Calculated properties

According to r2SCAN, ThMnCo4 (131) (Cmmm) has a work function Φ of 3.81 eV.
At the HSE06 level, Ga7BN8 (Cm) shows a computed band gap with SOC of 3.39 eV.
At the HSE06 level, Hf2ZrN4 (Cmcm) shows a computed minimum direct band gap of 1.01 eV, a computed band gap with SOC of 0.75 eV, a crystallographic density D_x of 10.03 g/cm^3 and a signed distance to the hull of all other phases (positive above) of 7 meV/atom.
At the r2SCAN level, Pd2Al (101) (Pnma) shows a surface energy γ of 1.71 J/m2.